Within r2SCAN, orthorhombic HfTi$_3$CN$_2$ (space group Imm2, orthorhombic) is found to have a density of 7.281 g/cm³, a mean distance to the nearest neighbour of 2.103 Å, a lattice constant a of 4.308 Å, a lattice constant b of 4.424 Å, a lattice constant c of 8.666 Å and a mean distance from the Ti site to its first shell of neighbours of 2.165 Å.
tetragonal LaPtPb$_3$ (space group I4mm, tetragonal) was studied in r2SCAN, where its density equals 11.06 g/cm³, its mean distance to the nearest neighbour equals 2.851 Å, its lattice constant a equals 5.083 Å, its lattice constant c equals 11.11 Å and its mean distance from the Pb site to its first shell of neighbours equals 3.003 Å.
Within r2SCAN, cubic SrLaFe$_2$O$_6$ (space group Fm-3m, cubic) is found to have a density of 6.276 g/cm³, a mean distance to the nearest neighbour of 2.089 Å, a lattice constant a of 7.717 Å, a mean distance from Sr to its 12 nearest neighbours of 2.728 Å and a mean distance from La to its 12 nearest neighbours of 2.728 Å.
Within rVV10, trigonal Ti$_3$S$_2$Se$_4$ (space group P3m1, trigonal) is found to have a density of 4.483 g/cm³, a mean distance to the nearest neighbour of 2.518 Å, a lattice constant a of 3.526 Å, a lattice constant c of 18.01 Å and a mean distance from the Ti site to its 6 nearest neighbours of 2.537 Å.
Within r2SCAN, Au5Ge (space group C2/m) is found to have a density of 16.56 g/cm³, a mean distance to the nearest neighbour of 2.871 Å, a lattice constant a of 9.404 Å, a lattice constant b of 3.980 Å, a lattice constant c of 6.024 Å and a β of the conventional cell of 109.8 °.
rock salt ZnO (space group Fm-3m, cubic) (ε_[001] = +1%, uniaxial) was studied in HSE06, where its density equals 6.903 g/cm³, its mean distance to the nearest neighbour equals 2.129 Å, its shortest distance from Zn to its first shell of neighbours equals 2.129 Å, its longest distance from Zn to its first shell of neighbours equals 2.159 Å and its mean transverse strain equals -0.363 %. In the lab, unstrained ZnO (rock salt, Fm-3m) shows a density of 6.91 g/cm³.
Within r2SCAN, cubic Y$_3$SnSb$_4$ (space group Pm-3m, cubic) is found to have a density of 5.994 g/cm³, a mean distance to the nearest neighbour of 3.115 Å, a lattice constant a of 6.229 Å, a mean distance from Sn to its 6 nearest neighbours of 3.115 Å and a mean distance from Y to its 6 nearest neighbours of 3.115 Å.
cubic Ti$_2$NbSn (space group Fm-3m, cubic) was studied in r2SCAN, where its density equals 7.185 g/cm³, its mean distance to the nearest neighbour equals 2.847 Å, its lattice constant a equals 6.574 Å and its mean distance from the Sn site to its 8 nearest neighbours equals 2.847 Å.